HSE06 run on Na4 Np1 O5 in I4/m (remark: doubtful) finished: computed widest band gap in the vicinity of the Fermi level = 4.010 eV
r2SCAN+D4 run on Mg3HgZn4Te8 in P3m1, neutral Zn vacancy (site 1 of 4), 48-atom cell, from the pure elements (remark: doubtful: it includes the strain energy of another functional's geometry) finished: defect formation enthalpy ΔHf = 2.9 eV
SOGGA run on Cu7 Rh1 in Fm-3m, Rh_Cu⁰ (next to 12 Cu), simulation box of 32 atoms finished: density of states N(E) averaged over approximately EF ± 0.4 eV = 0.627 states/eV per atom
HISS+SOC run on B1 Rh2(001) slab in Pnnm, 9.4 Å slab finished: computed band gap = 0.0 eV
HSE06 run on C1 Hf1 N2 Nb2 in I4mm finished: density of states N(E) averaged over approximately EF ± 0.2 eV = 0.233 states/eV per atom
MS1 run on Ag1 F6 Pt1 in R-3 finished: density of states N(E) averaged over approximately EF ± 0.4 eV = 0.689 states/eV per atom
r²SCAN run on Ag7Cu in Cmmm finished: unit-cell edge length a = 7.817 Å, b lattice parameter = 11.71 Å, c-axis lattice parameter = 2.900 Å, ρ = 10.24 g/cc, mean nearest-neighbor separation = 2.770 Å, minimum interatomic distance = 2.732 Å
HSE06 run on GaAl4As4Sb in F222 finished: unit-cell edge length a = 4.083 Å, c-axis lattice parameter = 28.88 Å
HSE03 run on Co2 Ga5 La1(010) slab in Immm, 17.1 Å slab finished: density of states N(E) averaged over approximately EF ± 0.2 eV = 0.396 states/eV per atom
rVV10 run on Pd1 Te6 V2 in C2/m finished: net magnetization = 0.3 μB per atom
r²SCAN run on Mg3 N8 Si3 Y2 in Pm, H_i⁰, simulation box of 32 atoms finished: computed widest band gap in the vicinity of the Fermi level = 2.067 eV, computed energy gap between occupied and unoccupied states = 0.000 eV
BEEF-vdW run on Y4ScSb5 in I4/m, (100) surface, 19.1 Å film finished: density of states N(E) averaged over approximately EF ± 0.2 eV = 0.129 states/eV per atom